DFT results

formula & theory & smallest cross-interface atomic separation [Å] & interface dipole [eV] \\
\hline
Fm-3m Cu(110) on P63mc AlN(11-20) & r2SCAN+rVV10 & 2.00 & 0.354 \\
TaRu (111) on monoclinic HfO$_{2}$ (111) & r2SCAN+rVV10 & 1.96 & -0.165 \\
NbRh$_{3}$ (110) on AlGaN$_{2}$ (100) [wurtzite (11-20)] & r2SCAN+rVV10 & 2.03 & -0.571 \\
In (001) on BaSe (100) & r2SCAN+rVV10 & 3.03 & 1.30 \\
Ru$_{5}$Si$_{3}$ (010) on CaHI (001) & r2SCAN+rVV10 & 2.81 & 0.823 \\
Pt (110) on CaWO$_{4}$ (112), fit 3 & r2SCAN+rVV10 & 2.03 & 0.720 \\
ZrRu (110) on SrTiO$_{3}$ (110) & r2SCAN+rVV10 & 2.08 & 0.412 \\
Al (110) on BeO (10-10) & r2SCAN+rVV10 & 2.01 & 1.08 \\
CuAu$_{3}$ (100) on CaS (100) & r2SCAN+rVV10 & 2.58 & 1.85 \\
P-3m1 Sc2C(01-11) on Imma SiB3(010) & r2SCAN+rVV10 & 1.74 & -1.95 \\
Ti (0001) on PbSb$_{2}$O$_{6}$ (10-11) & r2SCAN+rVV10 & 1.92 & 0.0244 \\
Fm-3m ScSe(100) on Pnma Cs2S(100) & r2SCAN+rVV10 & 3.82 & 1.05 \\
Fm-3m Pt(110) on R-3m CuAlO2(01-12) & r2SCAN+rVV10 & 2.17 & 1.08 \\
Hf$_{2}$S (0001) on MgO (100) & r2SCAN+rVV10 & 2.40 & 2.80 \\
P6/mmm LaZn5(11-21) on P21/c ZrO2(11-1) & r2SCAN+rVV10 & 2.06 & -0.00829 \\
Cu$_{3}$Al (100) on AlSb (111)A, fit 2 & r2SCAN+rVV10 & 2.50 & 1.07 \\
VRh$_{3}$ (110) on AlN (11-20) & r2SCAN+rVV10 & 1.85 & 0.336 \\
Fm-3m LiF(100) on Fd-3m CoAl2O4(100) & r2SCAN+rVV10 & 1.76 & -0.882 \\
TmIn$_{3}$ (100) on AlN (10-10) & r2SCAN+rVV10 & 2.39 & 0.264 \\
TbHg (100) on BaO (100) & r2SCAN+rVV10 & 2.14 & 2.53 \\
ThP (100) on Ge (100), fit 4 & r2SCAN+rVV10 & 2.87 & -1.73 \\
tetragonal MoO$_{2}$ (101) on MgI$_{2}$ (0001) & r2SCAN+rVV10 & 3.03 & 0.571 \\
Os (10-10) on SiC (110) [F-43m] & r2SCAN+rVV10 & 2.02 & -0.0505 \\
P-3m1 SnS2(0001) on P41212 SiO2(101) & r2SCAN+rVV10 & 2.01 & -1.99 \\